Al3Sc4FeO12 in P-6m2, hexagonal
functional: r²SCAN+U
magnetic moment: 0.00 Bohr magnetons per atom

ZnRu2Ti in Fm-3m, cubic
functional: GGA-PBEsol
magnetic moment: 0.00 Bohr magnetons per atom

Ga2BeS4 in I-4, tetragonal
functional: r²SCAN+rVV10
magnetic moment: 0.00 Bohr magnetons per atom

Mn3Ni6Tl in I4/mmm
functional: r²SCAN+rVV10
magnetic moment: 0.00 Bohr magnetons per atom